CsCr5S8 (space group C2/m), at 300 K by DFT (r2SCAN) → phonon thermal conductivity 7.2 W m-1 K-1, phonon thermal conductivity of the isotopically pure crystal 7.3 W m-1 K-1, phonon thermal conductivity κph in grains of size 100 nm 5.0 W m-1 K-1, lattice contribution to the thermal diffusivity 3.8 mm²/s, volumetric heat capacity at constant volume 1.91 MJ/(m³ K), anharmonic linewidth/frequency (heat-capacity-weighted, %) 0.74
PbCa3H2 (space group Cmcm), at 600 K by DFT (r2SCAN) → intragrain lattice thermal conductivity along a for a grain size of 100 nm 0.88 W m-1 K-1, phonon thermal conductivity in the b direction inside one 100 nm grain 0.69 W m-1 K-1, c-axis lattice thermal conductivity of a single 100 nm grain 1.3 W m-1 K-1
M-niobium pentoxide, free carriers (electrons) by HSE06+SOC → 900 K Seebeck coefficient when doped to 1e+18 carriers per cubic centimeter -547 uV/K, 900 K Seebeck coefficient when doped to 1e+19 carriers per cubic centimeter -349 uV/K, 900 K Seebeck coefficient when doped to 1e+20 carriers per cubic centimeter -160 uV/K
WSr2O5 (space group Pnma), hole carriers by HSE06+SOC → 300 K Seebeck coefficient when doped to 1e+18 carriers per cubic centimeter 688 uV/K, 300 K Seebeck coefficient when doped to 1e+19 carriers per cubic centimeter 490 uV/K, 300 K Seebeck coefficient when doped to 1e+20 carriers per cubic centimeter 295 uV/K, 300 K Seebeck coefficient when doped to 1e+21 carriers per cubic centimeter 125 uV/K
IrBiAc2O8 (space group P-1), at 600 K by DFT (r2SCAN) → phonon thermal conductivity 3.1 W m-1 K-1, phonon thermal conductivity of the isotopically pure crystal 3.1 W m-1 K-1, phonon thermal conductivity κph in grains of size 100 nm 2.4 W m-1 K-1, lattice contribution to the thermal diffusivity 1.3 mm²/s, volumetric heat capacity at constant volume 2.39 MJ/(m³ K), anharmonic linewidth/frequency (heat-capacity-weighted, %) 3.4
Mo2ScAgO8 (space group P-3m1), hole carriers by HSE06+SOC (remark: The holes are so heavy that they may hop rather than move in bands, which the calculation assumes) → maximum S²σ/τ at 300 K 3.9 ×10¹⁰ W/(m K² s), maximum S²σ/τ at 600 K 3.1 ×10¹⁰ W/(m K² s), maximum S²σ/τ at 900 K 2.4 ×10¹⁰ W/(m K² s)
Mn2Rb3Br2Cl5 (space group I4/mmm), at 300 K by r²SCAN+U+rVV10 → intragrain lattice thermal conductivity along a for a grain size of 100 nm 1.0 W m-1 K-1, phonon thermal conductivity in the b direction inside one 100 nm grain 1.0 W m-1 K-1, c-axis lattice thermal conductivity of a single 100 nm grain 0.42 W m-1 K-1
TaH (space group Cccm) by DFT (r2SCAN) → E_f -0.21 eV atom⁻¹